DFT-r2SCAN run on amorphous InGaZnO4, O atom (neighbours Zn at 1.99 Å (which has 4 O), In at 2.01 Å (5 O), In at 2.18 Å (6 O); 3.32 Å from the defect) at an O vacancy (charge 0; the missing O was bonded to 1 In and 3 Zn; nearest metals Zn at 1.6 Å, In at 1.7 Å, Zn at 1.8 Å, Zn at 2.8 Å and Zn at 3.3 Å) (remark: not checked against measurements; a learned potential made the glass; includes a lasting rearrangement of the glass; with the core hole its sign may differ) finished: O 1s binding energy shift in the initial-state approximation, relative to the O mean in the pristine film = -0.20 eV, initial-state ΔBE(O 1s) vs. the same atom without the defect = -0.49 eV
DFT-r2SCAN run on a-Ga-Zn-O (cation ratio Ga:Zn = 5:1), O atom (bonded to 2 Ga and 1 Zn; 3.89 Å from the defect) at interstitial H (charge -1; as a hydroxyl; nearest metals Ga at 2.4 Å, Ga at 2.6 Å, Ga at 2.6 Å, Ga at 2.8 Å and Zn at 2.8 Å) (remark: not checked against measurements; a learned potential made the glass; it may ionize in a larger cell; metals trap two of the electrons, and in HSE06 such forms are almost never as stable as charge +1; includes a lasting rearrangement of the glass; without the cell's charged background, about 0.2 eV higher per unit of positive charge; with the core hole its sign may differ) finished: O 1s binding energy shift in the initial-state approximation, relative to the O mean in the pristine film = 0.28 eV, initial-state ΔBE(O 1s) vs. the same atom without the defect = 0.08 eV
DFT-r2SCAN run on amorphous mixed oxide of indium, gallium and zinc in the atomic proportions 4:2:3, O atom (bonded to 2 In, 1 Ga and 1 Zn; 3.77 Å from the defect) at interstitial H (charge +1; as a hydroxyl; nearest metals Zn at 2.4 Å, Zn at 2.5 Å, Ga at 2.6 Å, In at 2.7 Å and In at 2.8 Å) (remark: not checked against measurements; a learned potential made the glass; without the cell's charged background, about 0.2 eV higher per unit of positive charge; with the core hole its sign may differ) finished: O 1s binding energy shift in the initial-state approximation, relative to the O mean in the pristine film = 0.23 eV, initial-state ΔBE(O 1s) vs. the same atom without the defect = 0.02 eV
DFT-r2SCAN run on amorphous mixed oxide of indium, gallium and zinc in the atomic proportions 1:1:4, O atom (bonded to 4 Zn; 2.94 Å from the defect) at interstitial H (charge -1; as a hydroxyl; nearest metals Ga at 2.4 Å, Zn at 2.5 Å, Zn at 2.6 Å, Ga at 2.8 Å and Ga at 3.0 Å) (remark: not checked against measurements; a learned potential made the glass; it may ionize in a larger cell; metals trap two of the electrons, and in HSE06 such forms are almost never as stable as charge +1; without the cell's charged background, about 0.2 eV higher per unit of positive charge; with the core hole its sign may differ) finished: O 1s binding energy shift in the initial-state approximation, relative to the O mean in the pristine film = -0.28 eV, initial-state ΔBE(O 1s) vs. the same atom without the defect = -0.12 eV
DFT-r2SCAN run on amorphous In-Ga-Zn oxide (In:Ga:Zn = 3:1:2), O atom (bonded to 1 In, 1 Ga and 2 Zn; 3.10 Å from the defect) at interstitial H (charge -1; as H on metal; nearest metals Zn at 1.7 Å, In at 2.0 Å, Ga at 2.9 Å, Zn at 2.9 Å and Zn at 3.2 Å) (remark: not checked against measurements; a learned potential made the glass; usually not the lowest form at this charge; without the cell's charged background, about 0.2 eV higher per unit of positive charge; with the core hole its sign may differ) finished: O 1s binding energy shift in the initial-state approximation, relative to the O mean in the pristine film = 0.44 eV, initial-state ΔBE(O 1s) vs. the same atom without the defect = 0.02 eV